DFT results

hexagonal mercuric oxide; DD-RSH-CAM; calculated band gap: 2.60 eV [measured: HgO (Pnma): band gap 2.21 eV (300 K)]
Na2ZnSiSe4 (I-42m); PBEsol+D4; calculated band gap: 1.90 eV
Al₃Ag (P2₁/m, no. 11); HISS; calculated band gap: 0.00 eV
NaLiBr2 (P4/mmm); HSE06@PBE; calculated band gap: 5.62 eV